Computed values

Mn2SiN (space group P63/mmc) by r2SCAN → ρ 5.59 g/cc, energy above the lowest-energy combination of other phases 315 meV/atom, cohesive energy of the solid 4.33 eV/atom, N(EF) 0.26 per eV per atom
Ca2TiSe4 (space group P2/c) by r2SCAN → ρ 4.04 g/cc, energy above the lowest-energy combination of other phases 66 meV/atom, cohesive energy of the solid 4.53 eV/atom
Co3B2 (space group Pnnm) by PBEsol → ρ 8.08 g/cc, N(EF) 0.90 per eV per atom
Sr3ScInSb4 (space group P-4m2) by r2SCAN → ρ 5.18 g/cc, energy above the lowest-energy combination of other phases 239 meV/atom, cohesive energy of the solid 3.29 eV/atom, N(EF) 0.70 per eV per atom
HfMn4 (space group I4/m) by r2SCAN → ρ 8.36 g/cc, energy above the lowest-energy combination of other phases 142 meV/atom, cohesive energy of the solid 3.83 eV/atom, N(EF) 0.89 per eV per atom
CuCr5S8 (space group I-4m2) by r2SCAN → ρ 3.91 g/cc, energy above the lowest-energy combination of other phases 15 meV/atom, cohesive energy of the solid 4.17 eV/atom, N(EF) 0.29 per eV per atom
FeSc2RuTe6 (space group R-3) by r²SCAN+rVV10 → ρ 6.52 g/cc, energy above the lowest-energy combination of other phases 100 meV/atom, cohesive energy of the solid 4.27 eV/atom, N(EF) 0.25 per eV per atom
GeMoO5 (space group P-1) by r²SCAN+rVV10 → ρ 5.50 g/cc, energy above the lowest-energy combination of other phases 38 meV/atom, cohesive energy of the solid 5.45 eV/atom